Calculated properties

| compound | symmetry | case | theory | result | experiment |
|---|---|---|---|---|---|
| rutile MgF2 | P42/mnm | started as Pnnm | TPSS | calculated minimum direct band gap 7.285 eV | band gap = 12.2 eV |
| CaZn5O6 | P-4m2 | - | rigid-ion Morse (force field) | frequency of the lowest Γ-point optical mode (negative values denote imaginary frequencies) 40.19 1/cm | - |